Simulation summary

Formula  Space group  Case  Functional  e²qQ/h for ⁶⁹Ga [MHz]  net unpaired spin inside the atomic Voronoi polyhedron [electrons]
wurtzite GaN  P63mc  Cd on Ga's site next to interstitial F, charge -1, spin 1/2, about C1 symmetry, nucleus: Ga with 4 N at 1.93 to 1.95 Å, 4.54 Å from the atom with the most spin  r2SCAN on HSE06 geometries  -5.09  0.007